First-principles data

* β-Si3N4 [P63/m], C on Si's site next to Mg on Si's site, charge -1, C1 symmetry, local vibrational mode: the highest of 3 found about its light atoms, mainly a stretch of N-C: PBEsol at r²SCAN's lattice (remark: further local modes may be missing) ν_harm 1445 1/cm
* hydroxylated monoclinic HfO2(-111) with terminal and bridging OH densities of 2.3 and 2.3 nm⁻² respectively, band of the skeletal bend at Si bonded to two C, N and O (mixed with the Hf-O stretch of O bonded to Hf and Si; the higher in wavenumber of 2 such; one mode per cell) at the reacting site after the step O-H* + SiMe2(NMe2)2 → O-SiMe2(NMe2)* + HNMe2, lateral cell size 1.3 nm²: rev-vdW-DF2 (remark: such values missed their lab check in r2SCAN+rVV10; the product may have lower forms; less sure, as it couples to atoms that were held) ν̃_harm 472 1/cm